First-principles data

Compound, Space group, System, Theory, Result
PtRu, R-3m, -, r²SCAN, incompressibility 306 GPa
Co₂AlSi₂, P3̄m1, "-3% biaxial strain in (0001), no Poisson relaxation", WC, mean density of states in a window of roughly ±0.2 eV centred on E_F 0.260 states/eV per atom
FeNiAs, P6̄2m, -, GGA-PBEsol, cell volume per atom 11.9 A^3/atom
Mn₃NiAl₄, Fmmm, -, PET-OMat-S (machine-learned potential), incompressibility 117 GPa
InGa₃PBi₃, Pmm2, -, PET-OMAD-S (machine-learned potential), cell volume per atom 29.6 A^3/atom
Pd₄Cu₃Sn₂, C2/m, -, GGA-PBEsol, enthalpy of formation -0.35 eV/atom
Ca2PtNi3, R-3m, -, vdW-DF-cx, mean density of states in a window of roughly ±0.2 eV centred on E_F 0.864 states/eV per atom
NiPt, Pmma, -, MEAM (force field), cell volume per atom 13.0 A^3/atom
Ni₅Cu₃, Cmmm, -, EAM (force field), "polycrystalline shear modulus in the Voigt-Reuss-Hill approximation 78.62 GPa; isotropic Young's modulus in the Voigt–Reuss–Hill (VRH) scheme 202.6 GPa; Poisson's ratio (Hill) 0.288; longitudinal wave velocity of the polycrystalline aggregate 5.435 km s⁻¹; speed of sound (shear waves, polycrystal) 2.964 km s⁻¹; Debye temperature Θ_D from the average sound velocity 439.5 K"
InGaAl₅N₇, R3m, -, r²SCAN, reciprocal of the direction-averaged inverse hole effective mass 0.779 m_e; polycrystalline shear modulus in the Voigt-Reuss-Hill approximation 109.3 GPa; isotropic Young's modulus in the Voigt–Reuss–Hill (VRH) scheme 276.2 GPa; elastic constant C11 372.4 GPa; elastic constant C12 115.1 GPa
TaMo₃O₈, R3̄, -, PBEsol+SOC, magnetic moment 0.56 Bohr magnetons per atom
Nb2WAl, P4/mmm, -, PET-MAD-S 1.6 (machine-learned potential), cell volume per atom 16.9 A^3/atom
MnNi₃Co₂, Amm2, -, MEAM (force field), incompressibility 188 GPa
Ca4AgSnN2, Amm2, -, r²SCAN, a-axis lattice constant 4.963 angstrom; unit-cell parameter b 3.547 angstrom; c lattice constant 19.41 angstrom; ρ 4.032 g cm⁻³; mean nearest-neighbour distance 2.487 angstrom
Ag2BiF8, C2/m, -, rev-vdW-DF2, ρ 5.584 g cm⁻³; mean nearest-neighbour distance 2.053 angstrom; a-axis lattice constant 9.445 angstrom; unit-cell parameter b 7.283 angstrom; c lattice constant 5.090 angstrom; angle between the a and c axes of the conventional cell 101.6 degrees
Cu₂AgSn₆, C2/m, -, r²SCAN, mean distance d_avg of the 9 nearest atoms from the Cu site 2.810 angstrom